Simulation summary

formula	space group	case	functional	remark	result
an isolated pair of neutral Al and Cu atoms	-	lowest electronic state found, head-on collision, by centre-of-mass energy	scalar-relativistic MP2	not checked against measurements	distance of closest approach r$_{0}$ at E = 1 eV 1.657 angstrom; distance of closest approach r$_{0}$ at E = 3 eV 1.559 angstrom; distance of closest approach r$_{0}$ at E = 10 eV 1.364 angstrom; distance of closest approach r$_{0}$ at E = 30 eV 1.126 angstrom; distance of closest approach r$_{0}$ at E = 100 eV 0.879 angstrom; distance of closest approach r$_{0}$ at E = 300 eV 0.671 angstrom
interstitial O in amorphous In-Ga-Zn oxide (In:Ga:Zn = 1:3:2)	-	Fermi level at the conduction band minimum, against ½O2	DD-PBE0	a learned potential made the glass; not checked against measurements, and a related check on crystals missed	formation energy spread (1σ) over sites at charge 0 0.20 eV; formation energy spread (1σ) over sites at charge -2 0.34 eV
an isolated pair of neutral P and Ag atoms	-	lowest electronic state found, head-on collision, by centre-of-mass energy	scalar-relativistic Hartree-Fock	not checked against measurements	distance of closest approach r$_{0}$ at E = 1000 eV 0.546 angstrom; distance of closest approach r$_{0}$ at E = 3000 eV 0.3725 angstrom
amorphous Ga-Zn oxide (Ga:Zn = 1:1)	-	Ga atom (bonded to 4 O; 3.82 Å from the defect) at an O vacancy holding one H (charge -1; as H on metal; the missing O was bonded to 2 Ga and 2 Zn; nearest metals Zn at 1.9 Å, Ga at 2.1 Å, Ga at 2.1 Å, Zn at 2.2 Å and Zn at 3.2 Å)	r2SCAN meta-GGA	such values missed their lab check; a learned potential made the glass; metals trap two of the electrons, and in HSE06 such forms are almost never as stable as charge +1	nuclear quadrupole coupling constant C_Q of ⁷¹Ga 6.5 MHz; η$_{Q}$ 0.70
the reaction SiHOCH(CH2N(CH3)2)(CH3)* → SiOCH(CH2N(CH3)2)(CH3)* + H* on Ni/Si-terminated NiSi(010) (axes b < a < c)	-	-	optB88-vdW//rev-vdW-DF2	the same calculation in rev-vdW-DF2 missed its lab check; the surface itself rearranges; the barrier may be too low, as DFT didn't follow the whole path	energy barrier for the surface reaction from the adsorbed initial state 0.68 eV
the reaction Mo(N(CH3)2)2(NH3)* → Mo(N(CH3)2)(NH3)* + N(CH3)2* on Mo/N-terminated β-Mo2N(001)	-	-	optB88-vdW//rev-vdW-DF2	this method puts whole depositions too far uphill	reaction energy relative to isolated adsorbed species, without coadsorbate interactions 0.77 eV
monoclinic HfO2	P21/c	Na on Hf's site, charge -3, no free-carrier scattering, 1e20 defects/cm³, averaged over directions	r²SCAN + T-matrix and Boltzmann transport	this method missed its lab check on dopants that give free carriers; the host's anharmonic force constants fit less well than usual	κ$_{L}$ (300 K, defect mass perturbation only) 12.2 W/m-K
(10$\bar{1}$0) surface of fluorinated wurtzite-type ZnO, 11.9 F atoms/nm²	-	reaction Zn* + 2 F* + CF3COOH(g) → Zn vacancy + ZnF(CF3COO)(g) + HF(g) at a top Zn atom (originally bonded to 4 F and 1 O), 1.34 nm² cell	rev-vdW-DF2//r²SCAN+rVV10	r2SCAN+rVV10 missed its lab check on which materials etch; the surface is metastable, as it has a lower form	total reaction energy per atom removed 2.17 eV
solid Ru(C11H18)(cod) (C11H18 has SMILES C=C(CC(C)=C([CH2-])C)[C-](C)C)	-	molecular crystal, space group P21/c, 4 formula units per primitive cell	r²SCAN-D4//rev-vdW-DF2	the same calculation in rev-vdW-DF2 missed its lab check on differences between like compounds	energy of sublimation in the static-lattice approximation 111.0 kJ/mol; Δ$_{sub}$H at 298 K (approximated by static Δ$_{sub}$E − 2RT) 106.1 kJ/mol; dispersion component (D4) of the static energy of sublimation 76.1 kJ/mol
bare Cu(111) slab	-	C atom (bonded to O and Co, and to Cu of the surface; one of 2 alike) of intact adsorbed CoCp(CO)2, coverage 1.14 per nm²	r²SCAN ΔSCF on r²SCAN+rVV10 geometries	its lab check passed, but had no case like this	C 1s core-level binding energy (CLBE, Fermi-level reference, aligned to one measured peak) 285.92 eV
HCOOH(ads) → CHOH(ads) + O(ads) on the Rh(111) surface	-	-	harmonic transition-state theory on r²SCAN+rVV10//rev-vdW-DF2	the same calculation in rev-vdW-DF2 missed its lab check on barriers; the slab's lower magnetic state isn't used	lg(k$_{fwd}$/s⁻¹) at 200 °C 1.2; lg(k$_{fwd}$/s⁻¹) at 300 °C 3.1; lg(k$_{fwd}$/s⁻¹) at 400 °C 4.4; log10(k$_{rev}$/s⁻¹) at 300 °C, per site at unit coverages 4.5; log10 of the reactive sticking coefficient at 300 °C -5.4
amorphous In-Ga-Zn-O (In:Ga:Zn = 10:1:1)	-	In atom (bonded to 6 O; 2.80 Å from the defect) at an O vacancy holding one H (charge -1; as H on metal; the missing O was bonded to 4 In; nearest metals In at 1.7 Å, In at 1.9 Å, In at 2.2 Å, In at 3.1 Å and In at 3.7 Å)	LAK on r²SCAN geometries	such values missed their lab check, which had only other elements; a learned potential made the glass; it may ionize in a larger cell; metals trap two of the electrons, and in HSE06 such forms are almost never as stable as charge +1	¹¹⁵In quadrupolar coupling constant C_Q 321 MHz
parallel-stacked bilayer GaS halfway between the AbbA BccB and AbbA CaaC stackings	-	sites lettered from the bottom, anions in capitals, in an applied vertical field D/ε0, positive upward, atoms held fixed	DFT-LDA	not checked against measurements	energy relative to AbbA BccB stacking at 2 V/nm 12.98 meV per unit cell
Mo(110), with half a layer of O in threefold hollows (2×1)	-	surface Mo atom (bonded to O and 10 Mo, and to O of the adsorbate; 1.1 Å below the adsorbate-free surface's top heavy atom) beside intact adsorbed H2O2, coverage 0.89 per nm²	RPBE ΔSCF on r²SCAN+rVV10 geometries	at best metastable, as a reacted form is lower	Mo 3d5/2 core-level binding energy (CLBE, Fermi-level reference, aligned to one measured peak) 228.04 eV; Mo 3d5/2 relative binding energy (substrate line set to zero) 0.14 eV
HNMe2 adsorbed on bare θ-TaN(0001), ending in Ta	-	coverage 1.12 per nm², intact	vdW-DF2	the surface is metastable, as it has a lower form	shortest adsorbate–surface N–Ta distance 2.44 angstrom
bare Ir(111)	-	C atom (bonded to 3 H and N; one of 8 alike) of intact adsorbed Hf(NMe2)4, coverage 0.98 per nm²	RPBE ΔSCF on r²SCAN+rVV10 geometries	not checked against measurements	vacuum-referenced C 1s binding-energy shift (work function of the adsorbate-free surface added) vs. C bonded to 3 H and N in gas-phase tetrakis(dimethylamino)hafnium -0.79 eV
cubic Li$_{2}$MgIn	Fm$\bar{3}$m, cubic	-	TASK	not checked against measurements	ballistic conductance per unit area across the (001) plane 0.578 ×10¹⁵ S/m²; ballistic conductance per unit area across the (110) plane 0.596 ×10¹⁵ S/m²; ballistic conductance per unit area across the (111) plane 0.615 ×10¹⁵ S/m²; mean ballistic G/A, averaged over all planes 0.598 ×10¹⁵ S/m²
gas-phase dissociative electron attachment e⁻ + SnPhCl3 → SnPhCl2⁻ + Cl	-	-	PBE0-D3(BJ)//ωB97X-D3(BJ)	not checked against measurements	minimum energy thermochemically required for the reaction at 0 K 0.51 eV
amorphous SiO$_{2}$ with a surface OH density of 4.1 nm⁻²	-	band of the Si-O stretch of OH bonded to Si (mixed with the bend of OH bonded to Si; one mode per cell) at the reacting site after the step O-H* + Si(nPr)Cl3 → O-Si(nPr)Cl2* + HCl, 1.5 nm² cell	rev-vdW-DF2	such values missed their lab check in r2SCAN+rVV10; one small patch, and a learned potential made the glass; the product may have lower forms	harmonic wavenumber 883 1/cm
gaseous Zr(NEt2)	-	name: (diethylamido)zirconium	ωB97M-V//ωB97X-D3(BJ)	not checked against measurements	first VDE of the corresponding monoanion 0.52 eV
beta-Si$_{3}$N$_{4}$	-	Ge$_{\mathrm{Si}}$-O$_{\mathrm{i}}$ pair, charge -1, spin 1/2, about C1 symmetry, nucleus: N with 3 Si at 1.73 to 1.75 Å, 4.88 Å from the atom with the most spin	HSE06 hybrid DFT	this charge is never the stable one	a$_{iso}$(¹⁴N) 1.13 MHz; ¹⁴N anisotropic hyperfine constant b (A∥ = a + 2b) 0.46 MHz; e²Qq/h (¹⁴N) -2.50 MHz; quadrupolar asymmetry parameter η$_{Q}$ 0.05; local spin population from Voronoi analysis 0.007 electrons; N$_{p}$↑ − N$_{p}$↓ in the atom's PAW sphere 0.005 electrons
one-OH-one-H-per-dimer Si(100)-(2×1) with all OH on the same side of the row	-	etch step (*Si)2(*SiH)Si(OH) + HF(g) + H2O(g) → (*Si)(*SiH)SiF(OH) + *SiH + H2O(g) (HF breaking the Si-Si back bond, with H2O as the proton's relay), 1.18 nm² cell	transition-state theory on RPBE//r²SCAN+rVV10	r2SCAN+rVV10 missed its lab check on barriers; a higher saddle may lie on the way	base-10 logarithm of the forward rate constant in s⁻¹ at 25 °C, with the adsorbed state as the initial state -22.5; base-10 logarithm of the forward rate constant in s⁻¹ at 250 °C, with the adsorbed state as the initial state -7.5; base-10 logarithm of the forward rate constant in s⁻¹ at 600 °C, with the adsorbed state as the initial state 0.4
amorphous InGaZnO$_{4}$	-	Zn atom (bonded to 4 O; 3.73 Å from the defect) at an O vacancy (charge 0; the missing O was bonded to 2 Ga and 1 Zn; nearest metals In at 2.1 Å, Zn at 2.1 Å, Ga at 2.2 Å, Ga at 2.9 Å and In at 3.2 Å)	HSE06 on r²SCAN geometries	such values missed their lab check; a learned potential made the glass; the sign means little, as η is near 1	zinc-67 quadrupolar coupling C_Q -25.5 MHz
gaseous Fe(acac)	-	name: (acetylacetonato)iron	binary-encounter-Bethe (BEB) theory on Hartree-Fock orbitals with an ωB97M-V threshold	not checked against measurements; Hartree-Fock's electronic state may differ from DFT's; a ground state's spin is unsure	total electron-impact ionization cross section Q$_{ion}$(8 eV) 0.486 Å²; total electron-impact ionization cross section Q$_{ion}$(10 eV) 1.12 Å²; total electron-impact ionization cross section Q$_{ion}$(12 eV) 1.85 Å²; total electron-impact ionization cross section Q$_{ion}$(15 eV) 3.06 Å²; total electron-impact ionization cross section Q$_{ion}$(20 eV) 6.00 Å²; total electron-impact ionization cross section Q$_{ion}$(30 eV) 10.8 Å²
Br transfer from adsorbed SiHBr to the Mo/Si-terminated tetragonal MoSi$_{2}$(110) surface to give SiH* and Br*	-	-	rev-vdW-DF2	not checked against measurements	reaction energy relative to isolated adsorbed species, without coadsorbate interactions -0.43 eV
gaseous [TiMe4]2	-	-	PBE0-D3(BJ)	-	μ 1.96 D; E$_{HOMO}$ -7.20 eV; calculated HOMO-LUMO separation 5.43 eV; ZPE correction to the electronic energy 735.4 kJ/mol; entropy at 298 K and standard pressure 613 J/(mol K); harmonic vibrational frequency of the most intense IR band 553 1/cm
intermediate in the aqueous cleavage of the Si-O bond of Si(CH3)3-OSi(CH3)2(OSi(CH3)3) by OH⁻	-	3 further explicit waters, etchant at 1 mol/L, associative path; at this point: adduct	B3LYP-D4/C-PCM	-	length of the Si–O bond to the leaving group 1.856 angstrom
the gas-phase dissociative electron attachment e⁻ + TaF(OH) → TaF + OH⁻	-	-	r²SCAN-D4//ωB97X-D3(BJ)	not checked against measurements; a ground state's spin is unsure	minimum energy thermochemically required for the reaction at 0 K 4.20 eV
CoCl$_{2}$(10$\bar{1}$4) facet	-	reaction Co(en)* + 2 Cl* → Co vacancy + CoCl2(en)(g) (en = ethylenediamine) at a top Co atom (originally bonded to 5 Cl), 1.49 nm² cell	RPBE//r²SCAN+rVV10	not checked against measurements	etch product desorption energy 0.16 eV
CuInP2S6-type monolayer of CuInP2S6 in its polar form	-	the polar form is taken with its dipole pointing up, in an applied vertical field D/ε0, positive upward, atoms held fixed, steps are vacuum above minus below, without the applied field's own drop	DFT-LDA	not checked against measurements	electrostatic potential step Δφ at 2 V/nm 1432.1 mV
adsorbate-free Ta(110) surface	-	ordered monolayer of the phosphonic acid C6H7O3P (R-PO(OH)2 → RPO3H* + ½ H2, R = phenyl), 3.72 molecules per nm², 2 per cell	rev-vdW-DF2	not checked against measurements	grafting energy per molecule from the vapour onto the ungrafted surface (favourable when negative) -3.34 eV; reaction energy per unit area relative to the uncoated surface and gas-phase molecules (negative = favorable) -12.5 eV/nm²; work function Φ of the uncoated substrate 4.98 eV
dissociative electron attachment to gas-phase SbH$_{2}$(SiH$_{3}$) yielding SbH(SiH$_{3}$)⁻ + H	-	-	ωB97M-V//ωB97X-D3(BJ)	not checked against measurements	minimum energy thermochemically required for the reaction at 0 K 1.04 eV